Task: estimate the DFT-PBEsol result for O₂SrZn [R3̄m] (-1% biaxial strain parallel to (101̄0)).
Answer: harmonic mean of the directional hole effective masses 1.333 mₑ, strain energy 1.743 meV/atom and mean in-plane normal stress in the tension-positive convention -1.413 GPa

Q: What does DFT-PBEsol give for CdPbSe₂ [P3m1] (at a pressure of 2 GPa)?
A: The harmonic mean of the directional hole effective masses is 0.828 mₑ.

Q: What does r²SCAN+rVV10 give for C₄H₁₂F₄O₂S₂Pb₂ [P1̄] (at a pressure of 4.5 GPa)?
A: The harmonic mean of the directional hole effective masses is 3.120 mₑ.

Q: What does MS2 give for SbNO [I212121] (-4.5% uniaxial strain along [001])?
A: The harmonic mean of the directional hole effective masses is 3.608 mₑ.

Q: What does DFT (r2SCAN) give for N₂OTaY [Pmc2₁] (at a pressure of 10 GPa) (remark: doubtful)?
A: The harmonic mean of the directional hole effective masses is 0.832 mₑ.

Task: estimate the r²SCAN+D3(BJ) result for NOIF4 [I4cm] (at 1 GPa) (remark: doubtful).
Answer: harmonic mean of the directional hole effective masses 7.891 mₑ

Q: What does vdW-DF3-opt1 give for As₂NiRuTi₂ [I4̄2d]?
A: The harmonic mean of the directional hole effective masses is 0.658 mₑ.

Q: What does DFT-PBEsol give for AuCl₄K [P2₁/c] (uniaxially strained by +0.8% along [010]) (remark: doubtful)?
A: The harmonic mean of the directional hole effective masses is 2.614 mₑ.

Task: estimate the DFT (LDA) result for AlBaInPo₄ [P4₂22].
Answer: harmonic mean of the directional hole effective masses 0.195 mₑ

Q: What does DFT (LDA) give for CF₃GeI₃ [C2/m]?
A: The harmonic mean of the directional hole effective masses is 1.771 mₑ.

Q: What does SOGGA give for Ba2SrV2O8 [R-3m]?
A: The harmonic mean of the directional hole effective masses is 2.503 mₑ.

Q: What does DFT (r2SCAN) give for O₂Ta [I4₁/a]?
A: The harmonic mean of the directional hole effective masses is 2.547 mₑ and the frequency of the highest optical mode at Γ in the computed cell is 789.5 cm^-1.

Q: What does SOGGA give for GaHg₂NaS₄ [I4̄2m] (+1.5% biaxial strain parallel to (001))?
A: The harmonic mean of the directional hole effective masses is 0.310 mₑ, the strain energy is 1.197 meV/atom and the mean in-plane normal stress in the tension-positive convention is 0.539 GPa.

Q: What does DFT (LDA) give for Cl₆SnTi [Fm3̄m]?
A: The harmonic mean of the directional hole effective masses is 0.327 mₑ, the Voigt–Reuss–Hill shear modulus is 10.22 GPa, the VRH Young's modulus is 28.12 GPa, the single-crystal elastic constant C11 is 96.03 GPa and the single-crystal elastic constant C12 is 8.29 GPa.

Q: What does rVV10 give for XeF3 [P21/c] (remark: doubtful)?
A: The harmonic mean of the directional hole effective masses is 5.586 mₑ.

Q: What does TASK give for CaS₃Sn₂ [I4/mmm]?
A: The harmonic mean of the directional hole effective masses is 0.119 mₑ.